NbWTe5 (P21/m)
functional: rev-vdW-DF2
density of states within about 0.4 eV of the Fermi level: 0.443 states/eV per atom

C4H12AgN2O6 (C2/c)
functional: TM
density of states within about 0.4 eV of the Fermi level: 0.109 states/eV per atom

Sn3Ge2Si7 (Cm), +2.4% uniaxial strain along [001], other dimensions held
functional: r2SCAN
density of states within about 0.4 eV of the Fermi level: 0.090 states/eV per atom
energy relative to the unstrained cell: 5.039 meV/atom
uniaxial stress, positive in tension: 2.878 GPa

Ba4ZrTaRu2O12 (R-3m), +0.5% biaxial strain in the (0001) plane
functional: PBEsol
remark: doubtful: the average over energy may be far from the value at the Fermi level itself, and can even change the other way
density of states within about 0.4 eV of the Fermi level: 0.294 states/eV per atom
spin polarisation near the Fermi level: -63.30 %

Nb4Mo2Si3Ge (Immm)
functional: vdW-DF3-opt2
density of states within about 0.4 eV of the Fermi level: 0.645 states/eV per atom

Li7Mn5O12 (P2/m), -3% biaxial strain in the (100) plane
functional: optB86b-vdW
density of states within about 0.4 eV of the Fermi level: 0.272 states/eV per atom
spin polarisation near the Fermi level: -99.59 %
largest spin moment on one atom: 2.308 μB

Ta3ReS8 (P-6m2)
functional: rev-vdW-DF2
density of states within about 0.4 eV of the Fermi level: 0.625 states/eV per atom

Ir4Pt6Ni2CuAu3 (P1), on the lattice of Co4Pt6Ni2CuAu3
functional: LDA
density of states within about 0.4 eV of the Fermi level: 1.115 states/eV per atom

WTiO4 (I41md)
functional: LDA
remark: doubtful: the average over energy may be far from the value at the Fermi level itself, and can even change the other way
density of states within about 0.4 eV of the Fermi level: 0.529 states/eV per atom

B6P3NSb2 (P3m1)
functional: PBEsol
density of states within about 0.4 eV of the Fermi level: 0.131 states/eV per atom

Hf2MoSnTe6S2 (P2/m)
functional: TM
density of states within about 0.4 eV of the Fermi level: 0.415 states/eV per atom
spin polarisation near the Fermi level: 21.91 %
largest spin moment on one atom: 1.742 μB

Ti2NbCu12 (I4/m), at 15 GPa
functional: HSE06
density of states within about 0.4 eV of the Fermi level: 0.410 states/eV per atom

Ca7In3O2 (Cmmm), at 1 GPa
functional: PBEsol
density of states within about 0.4 eV of the Fermi level: 0.350 states/eV per atom

YHfZr6Cu4 (I4mm)
functional: r2SCAN
density of states within about 0.4 eV of the Fermi level: 0.661 states/eV per atom

HfTaTeSSe2 (C2/m)
functional: rev-vdW-DF2
density of states within about 0.4 eV of the Fermi level: 0.408 states/eV per atom

NbMo3Se7Te (P3m1)
functional: SG4
density of states within about 0.4 eV of the Fermi level: 0.265 states/eV per atom

V4ZrS10 (P-3m1)
functional: rev-vdW-DF2
density of states within about 0.4 eV of the Fermi level: 0.603 states/eV per atom
spin polarisation near the Fermi level: 16.47 %
largest spin moment on one atom: 0.671 μB

Ag2Sb2MnSe6 (C2), C2 order with 44% unlike pairs
functional: HSE06
density of states within about 0.4 eV of the Fermi level: 0.335 states/eV per atom
spin polarisation near the Fermi level: 34.16 %
largest spin moment on one atom: 4.394 μB

Ti2Pt3S3Se7 (P3m1), at 3 GPa
functional: GFN1-xTB (tight binding)
density of states within about 0.4 eV of the Fermi level: 0.952 states/eV per atom

Sc6CuTeSe (P-62m)
functional: r2SCAN
density of states within about 0.4 eV of the Fermi level: 1.012 states/eV per atom

Mo3VSe3Te5 (P3m1)
functional: r2SCAN+rVV10
density of states within about 0.4 eV of the Fermi level: 0.129 states/eV per atom
spin polarisation near the Fermi level: 21.47 %
largest spin moment on one atom: 1.181 μB

ScGe3BiTe6 (R3m), at 6 GPa
functional: LDA
remark: doubtful: the average over energy may be far from the value at the Fermi level itself, and can even change the other way
density of states within about 0.4 eV of the Fermi level: 0.276 states/eV per atom

CrNi2Al3 (P4/mmm), -2% biaxial strain in the (001) plane
functional: PBEsol
remark: not the ground state
density of states within about 0.4 eV of the Fermi level: 0.645 states/eV per atom
largest spin moment on one atom: 1.572 μB
energy relative to the unstrained cell: 2.963 meV/atom
mean in-plane stress, positive in tension: -2.155 GPa

alpha-Sr2CrO4, spins parallel
functional: PBEsol
density of states within about 0.4 eV of the Fermi level: 0.337 states/eV per atom
spin polarisation near the Fermi level: 88.78 %
largest spin moment on one atom: 1.467 μB

ZrScCu2Si2 (P21/m)
functional: r2SCAN
density of states within about 0.4 eV of the Fermi level: 0.430 states/eV per atom

Sc2Al6AsP3 (Amm2)
functional: TM
density of states within about 0.4 eV of the Fermi level: 0.312 states/eV per atom

Zr2Fe2GeSb (I-42d), spins alternating (001) planes
functional: LAK
density of states within about 0.4 eV of the Fermi level: 0.394 states/eV per atom
largest spin moment on one atom: 2.168 μB

ZnHgAs2P2 (C2), C2 order with 50% unlike pairs
functional: r2SCAN
density of states within about 0.4 eV of the Fermi level: 0.056 states/eV per atom

TiWCo5RhAl4 (Pmmm)
functional: PBEsol
density of states within about 0.4 eV of the Fermi level: 0.696 states/eV per atom
spin polarisation near the Fermi level: 2.56 %
largest spin moment on one atom: 0.637 μB

CdPd5Zn2 (P42/mmc)
functional: TM
density of states within about 0.4 eV of the Fermi level: 0.365 states/eV per atom

TiMo3Se5Te3 (Cm), +0.75% biaxial strain in the (100) plane
functional: OFR2
density of states within about 0.4 eV of the Fermi level: 0.396 states/eV per atom

ZrPt3Se5Te3 (P3m1), +2.25% shear strain between [11-20] and [1-100]
functional: r2SCAN+rVV10
density of states within about 0.4 eV of the Fermi level: 0.294 states/eV per atom
energy relative to the unstrained cell: 1.752 meV/atom
shear stress: 1.094 GPa